Computed values

| Compound | Case | Method | Remark | Result |
|---|---|---|---|---|
| distorted form of the adsorbate-free c-TaN(100) surface | Cl atom (bonded to Ta of the surface) of adsorbed atomic Cl, θ = 0.65 nm⁻² | r2SCAN+rVV10 | the thin slab distorts; the surface is metastable, as it has a lower form | bond length between adsorbate Cl and surface Ta 2.40 angstrom; vertical distance above the highest heavy atom of the adsorbate-free surface 1.9 angstrom |
| hydroxylated hexagonal La2O3(0001) (10.0 OH/nm²) | Cl atom (in Cl4Ta; bonded to Ta; one of 4 alike) of the adsorbed product of the step O-H* + TaCl5 → O-TaCl4* + HCl, θ = 0.83 nm⁻² | r2SCAN+rVV10 | one of several forms of this termination; the surface is metastable, as it has a lower form; the product may have lower forms | r(Cl-Ta) 2.35 angstrom; vertical distance above the highest heavy atom of the adsorbate-free surface 2.8 angstrom |
| bare AlN(10-10) | Cl atom (bonded to Ta) of intact adsorbed TaCl5, coverage 1.08 per nm² | r2SCAN+rVV10 | partly dissociated, with a bond stretched by over 18%; at best metastable, as a reacted form is lower | r(Cl-Ta) 2.34 angstrom; vertical distance above the highest heavy atom of the adsorbate-free surface 3.9 angstrom |